Simulation summary

| Crystal | Method | Remark | Result | measured |
|---|---|---|---|---|
| CaF2(110) on a Bi2Sn2O7(110) substrate | r²SCAN+rVV10 with HSE06 band edges | - | ΔE_v (CaF2 relative to Bi2Sn2O7) -2.44 eV; ΔE_c (CaF2 relative to Bi2Sn2O7) 3.54 eV | - |
| P4/mmm TiAl(001) on R-3m KLuS2(10-14), fit 3 | r²SCAN+rVV10 | this method failed a lab check: work of separation | interface separation energy 1.40 J m-2 | - |
| TiN(100) grown on CaMg2As2(0001) | r²SCAN+rVV10 | - | shortest film–substrate distance 2.17 Å; potential step due to the interface dipole -0.0944 eV | - |
| hexagonal CdSe(10-10) grown on Mg2Sn(111) | r²SCAN+rVV10 | - | interface separation energy 0.689 J m-2; shortest film–substrate distance 2.56 Å; potential step due to the interface dipole 1.51 eV | - |
| Rh(100) grown on WO3(001) | r²SCAN+rVV10 | - | shortest film–substrate distance 2.04 Å; potential step due to the interface dipole -1.25 eV | - |
| BiOI(001) with an Au(100) overlayer | r²SCAN+rVV10 with HSE06 band edges | this method failed a lab check: a barrier's change between two metals on one substrate | electron Schottky barrier -0.354 eV; hole Schottky barrier 2.36 eV | - |
| TiN(100) grown on Bi2Se3O10(11-1) | r²SCAN+rVV10 | - | shortest film–substrate distance 2.05 Å; potential step due to the interface dipole -1.05 eV | - |
| Ag3AsS4(010) on an YOF(0001) substrate | r²SCAN+rVV10 with HSE06 band edges | - | ΔE_v (Ag3AsS4 relative to YOF) 1.36 eV; ΔE_c (Ag3AsS4 relative to YOF) -3.72 eV | - |
| Li2Te(110) on a monoclinic Ga2O3(100) substrate | r²SCAN+rVV10 with HSE06 band edges | - | ΔE_v (Li2Te relative to Ga2O3) 3.49 eV; ΔE_c (Li2Te relative to Ga2O3) 2.24 eV | - |
| cubic CsPbBr3(100) on a NaBr(100) substrate | r²SCAN+rVV10 with HSE06 band edges | - | ΔE_v (CsPbBr3 relative to NaBr) 2.10 eV; ΔE_c (CsPbBr3 relative to NaBr) -2.21 eV | - |
| PrAlO3(11-20) grown on Sr2SnS4(100) | r²SCAN+rVV10 | - | interface separation energy 0.648 J m-2; shortest film–substrate distance 2.40 Å; potential step due to the interface dipole 1.08 eV | - |
| 2D heterostructure In2Se3-tet/HfNI | HSE06 with r²SCAN's spin-orbit shift | - | theoretical E_g(HfNI) 1.37 eV; theoretical E_g(In2Se3-tet) 1.50 eV | - |
| CaCd2P2(10-11) with an Al(110) overlayer, lattice match 3 | r²SCAN+rVV10 with HSE06 band edges | this method failed a lab check: a barrier's change between two metals on one substrate | electron Schottky barrier 0.616 eV; hole Schottky barrier 1.00 eV | - |
| Cu3TaSe4(110) grown on AlGaAs2(112) [zincblende (110)] | r²SCAN+rVV10 | - | interface separation energy 0.826 J m-2; shortest film–substrate distance 2.31 Å; potential step due to the interface dipole -0.480 eV | - |
| R-3m CdCl2(0001) on P63/mmc BN(0001) | r²SCAN+rVV10 with HSE06 band edges | - | ΔE_v (CdCl2 relative to BN) -2.07 eV; ΔE_c (CdCl2 relative to BN) -2.73 eV | - |
| Nb3Te4(10-10) grown on GdAlO3(001) | r²SCAN+rVV10 | this method failed a lab check: work of separation | interface separation energy 1.38 J m-2 | - |
| Au(111) on Ga2O3(010) (β-gallia type) | r²SCAN+rVV10 with HSE06 band edges | - | electron Schottky barrier 1.78 eV | Au on Ga2O3 (β): Schottky barrier for electrons = 1.38 eV (I-V) |
| Na2S(110) with a Zr(0001) overlayer, lattice match 4 | r²SCAN+rVV10 with HSE06 band edges | this method failed a lab check: a barrier's change between two metals on one substrate | electron Schottky barrier 0.103 eV; hole Schottky barrier 3.48 eV | - |
| ZnCdSe (6.25% Zn)–Cd0.5Mg0.5Se0.625Te0.375 heterointerface on a (001) Zn0.125Cd0.875Se substrate | HSE06 + SOC | - | ΔE_c (Cd0.5Mg0.5Se0.625Te0.375 relative to Zn0.0625Cd0.9375Se) 0.696 eV; ΔE_v (Zn0.0625Cd0.9375Se relative to Cd0.5Mg0.5Se0.625Te0.375) -0.203 eV; theoretical E_g(Zn0.0625Cd0.9375Se) 1.41 eV; theoretical E_g(Cd0.5Mg0.5Se0.625Te0.375) 1.90 eV | - |
| ScAl3(100) grown on Mg2SiO4(101) | r²SCAN+rVV10 | - | shortest film–substrate distance 2.13 Å; potential step due to the interface dipole 2.04 eV | - |
| Fe3Al2Si4(010) grown on Lu(10-11) | r²SCAN+rVV10 | - | interface separation energy 3.32 J m-2; shortest film–substrate distance 2.62 Å; work function difference (Fe3Al2Si4 minus Lu) 0.461 eV | - |
| Bi2In4S9(001) grown on Si(100), lattice match 4 | r²SCAN+rVV10 | - | shortest film–substrate distance 2.14 Å | - |
| Cr2AlC(0001) grown on CoSi2(111) | r²SCAN+rVV10 | - | interface separation energy 4.41 J m-2; shortest film–substrate distance 2.27 Å; work function difference (Cr2AlC minus CoSi2) -0.513 eV | - |
| 2D heterostructure MoTe2/MoTeS | HSE06 with r²SCAN's spin-orbit shift | - | theoretical E_g(MoTeS) 1.49 eV; theoretical E_g(MoTe2) 1.37 eV | - |